Task: estimate the DFT-HSE06 result for Al3MnY3SiGe in No. 174.
Answer: magnetic moment per atom 0.34 μB per atom

Q: What does r2SCAN+rVV10 give for Nb3CoC4 (niobium cobalt carbide) in No. 221?
A: The magnetic moment per atom is 0.15 μB per atom.

Task: estimate the DFT-r2SCAN result for CuBa2Si2O7 in No. 113.
Answer: magnetic moment per atom 0.08 μB per atom

Q: What does DFT-r2SCAN give for a (110) slab of V-Cr-Mn compound VCr2Mn in No. 216 (6.0 Å film) (remark: doubtful: the run may have ended in a false, metastable or unconverged electronic or spin state)?
A: The magnetic moment per atom is 1.48 μB per atom.

Q: What does DFT-HSE06 give for the Mn-Co-Ni compound Mn6Co5Ni in No. 71?
A: The magnetic moment per atom is 2.49 μB per atom.

Q: What does DFT-HSE06 give for the (110) surface of Rh2CoSe6 in C2/m (3.6 Å film)?
A: The magnetic moment per atom is 0.16 μB per atom.

Q: What does DFT-PBEsol give for FePt2 in I4/mmm?
A: The magnetic moment per atom is 1.19 μB per atom.

Q: What does mBEEF give for a (101) slab of SrMnSb2 (strontium manganese antimonide) in No. 129 (12.2 Å film) (remark: not the ground state)?
A: The magnetic moment per atom is 0.83 μB per atom.

Q: What does DFT-r2SCAN give for a (110) film of MnFe2Ge (about 8 Å thick, with Co for the outermost Fe)?
A: The magnetic moment per atom is 1.85 μB per atom.

Task: estimate the DFT-r2SCAN result for a (010) slab of V2Ti2O7 (vanadium titanium oxide) in No. 2 (15.0 Å film).
Answer: magnetic moment per atom 0.36 μB per atom

Q: What does DFT-PBEsol give for a film, in (110) orientation, of Mn-Fe-Al compound MnFeAl2 (about 8 Å thick, with V for the outermost Al) (remark: doubtful)?
A: The magnetic moment per atom is 0.45 μB per atom.

Task: estimate the DFT-PBEsol result for the (101) surface of VO2 in I4/m (8.1 Å film).
Answer: magnetic moment per atom 0.33 μB per atom

Task: estimate the DFT-PBEsol result for a (10-10) slab of Ta-Co compound TaCo3 in No. 194 (8.8 Å film).
Answer: magnetic moment per atom 0.56 μB per atom

Task: estimate the HLE17 result for the Mn-Rh-Pt-Al compound MnRhPtAl in No. 216.
Answer: magnetic moment per atom 1.22 μB per atom

Task: estimate the BLYP result for a (100) slab of ZrWCoSi2 (zirconium tungsten cobalt silicide) in No. 119 (3.7 Å film).
Answer: magnetic moment per atom 0.00 μB per atom

Task: estimate the r2SCAN+rVV10 result for the (11-20) surface of ZrFeSb in P63mc (10.8 Å film).
Answer: magnetic moment per atom 0.59 μB per atom

Q: What does BEEF-vdW give for Ti2Mo2HfS5Se5 in No. 8 (remark: doubtful)?
A: The magnetic moment per atom is 0.01 μB per atom.

Q: What does vdW-DF2 give for the Hf-Sc-Mn-Ru compound Hf5ScMn2Ru4 in No. 139?
A: The magnetic moment per atom is 0.06 μB per atom.

Task: estimate the DFT (LDA) result for the (001) surface of β-BiFeO3 in Pnma (5.4 Å film) (remark: not the ground state).
Answer: magnetic moment per atom 0.79 μB per atom

Q: What does DFT-r2SCAN give for a (100) slab of Fe-Co compound Fe4Co3 in No. 139 (5.6 Å film)?
A: The magnetic moment per atom is 2.52 μB per atom.

Q: What does DFT (LDA) give for Ti2MnS6 in C2/m?
A: The magnetic moment per atom is 0.32 μB per atom.

Q: What does DFT-PBEsol give for a (11-20) slab of Rh-Co compound Rh4Co in No. 166 (6.6 Å film)?
A: The magnetic moment per atom is 0.50 μB per atom.

Task: estimate the r2SCAN+rVV10 result for a (11-20) slab of La2FeCoO6 (lanthanum iron cobalt oxide) in No. 148 (10.9 Å film).
Answer: magnetic moment per atom 0.60 μB per atom

Task: estimate the r2SCAN+SOC result for ScRuCo2C (scandium ruthenium cobalt carbide) in No. 123.
Answer: magnetic moment per atom 0.31 μB per atom

Task: estimate the DFT-r2SCAN result for a (100) film of Rh2InSn (about 9 Å thick ({110} on the underlying cubic axes), with Fe for the outermost In).
Answer: magnetic moment per atom 0.52 μB per atom

Task: estimate the r2SCAN+rVV10 result for a free-standing 2D crystal of Li2OsCl6 (lithium osmium chloride) in No. 148 (2 layers).
Answer: magnetic moment per atom 0.22 μB per atom

Q: What does r2SCAN+rVV10 give for the (11-20) surface of TaCrGaC in P-3m1 (7.5 Å film)?
A: The magnetic moment per atom is 0.55 μB per atom.

Task: estimate the vdW-DF-cx result for a (101) slab of Ta-Mn-Rh compound Ta5Mn4Rh in No. 123 (11.8 Å film).
Answer: magnetic moment per atom 0.33 μB per atom

Task: estimate the DFT-HSE06 result for the Mn-Au-Zn compound MnAu2Zn in No. 225.
Answer: magnetic moment per atom 1.13 μB per atom
Experiment gives MnAu2Zn (B2, Pm-3m) a saturation moment per atom of 1.15 μB.

Q: What does DFT-r2SCAN give for the (001) surface of TaV2Ge6 in C222 (6.6 Å film)?
A: The magnetic moment per atom is 0.50 μB per atom.

Task: estimate the DFT-HSE06 result for a (110) slab of Mn-Fe-Al compound MnFe4Al3 in No. 123 (6.0 Å film).
Answer: magnetic moment per atom 1.72 μB per atom

Q: What does DFT-r2SCAN give for the Mn-Pt-Ni compound MnPt6Ni5 in No. 10?
A: The magnetic moment per atom is 0.84 μB per atom.